Simulation summary

formula  symmetry  system  functional  surface energy σ [J/m2]
trigonal ordered Cd0.5Hg0.5Te  P3m1, no. 156  (11-20) facet, film 6.9 angstroms in thickness  DFT-PBEsol  0.20
Zr2CS MAX phase  P6_3/mmc, no. 194  (11-20) facet, film 5.1 angstroms in thickness  DFT-r2SCAN  2.29
orthorhombic Cu2GeS2Se  Imm2, no. 44  (010) facet, film 22.4 angstroms in thickness  SevenNet-0 (machine-learned potential)  0.27
tetragonal SrGeN2  I-42d, no. 122  (110) facet, film 6.0 angstroms in thickness  PET-OMat-S (machine-learned potential)  0.95
tetragonal MgCd4S3Te2  I-4m2, no. 119  (100) facet, film 4.3 angstroms in thickness  DFT-HSE06  0.27
rhombohedral CaYSeS  R3m, no. 160  (11-20) facet, film 9.9 angstroms in thickness  r2SCAN+rVV10  1.18
monoclinic Ag6Al  C2/m, no. 12  (001) facet, film 6.3 angstroms in thickness  EAM (force field)  1.11
tetragonal Ir2AuSi2  I4/mmm, no. 139  (101) facet, film 3.5 angstroms in thickness  DFT-r2SCAN  1.79